At the r2SCAN meta-GGA level, Cl migration by the interstitial mechanism in alpha-quartz GeO2 in P3121 (path: the lowest for long-range travel along one line, charge -1) (remark: a rival form or path lies close; not checked against measurements) shows a lowest principal value of the elastic dipole difference, saddle point minus orientation-averaged ground state (positive = expansive) of -3.1 eV, a second-largest eigenvalue of the migration dipole tensor P_sad − ⟨Pgs⟩, ground state averaged over its orientations, positive sign for dilation of 1.2 eV and a maximum eigenvalue of the elastic dipole difference P_saddle − ⟨Pgs⟩, with ⟨ ⟩ the average over orientations (positive = expansive) of 3.0 eV.